Simulation summary

When a substrate-free layer, 1.12 nm thick, parallel to the (101) plane of CuAl$_2$ (copper dialuminide) (I4/mcm) (atomic layers: 18, termination: Al on Cu (both surfaces), as-cut outer layer spacing: 0.34 Å, adsorbate: H (ordered, top surface), coverage: 4.3 atoms/nm²) is calculated with RPBE on rescaled r²SCAN geometries (remark: not checked against measurements; for the clean film: partly reconstructed from the ideal cut), the hydrogen adsorption energy ΔE$_{ads}$ per adatom (referenced to ½ H$_2$, negative if favorable, without zero-point correction) is -0.19 eV.

When a substrate-free layer, 1.24 nm thick, parallel to the (111) plane of TiSi$_2$ (titanium disilicide) (Fddd) (a<b<c axis convention, 20 atomic layers, both sides ending in Si with the cut 0.28 Å above the next Si layer, ordered layer of adsorbed H (4.4 atoms/nm²) on the top surface) is calculated with PBEsol on rescaled r²SCAN geometries (remark: not checked against measurements; for the clean film: partly reconstructed from the ideal cut), the hydrogen adsorption energy ΔE$_{ads}$ per adatom (referenced to ½ H$_2$, negative if favorable, without zero-point correction) is -0.36 eV.

When a substrate-free layer, 0.71 nm thick, parallel to the (0001) plane of WC (tungsten carbide) (P$\bar{6}$m2) (thickness 5 atomic layers, two W-terminated surfaces, plus an ordered top-side H adlayer, areal density 6.8 at./nm²) is calculated with PBEsol on rescaled r²SCAN geometries (remark: not checked against measurements), the hydrogen adsorption energy ΔE$_{ads}$ per adatom (referenced to ½ H$_2$, negative if favorable, without zero-point correction) is -0.92 eV.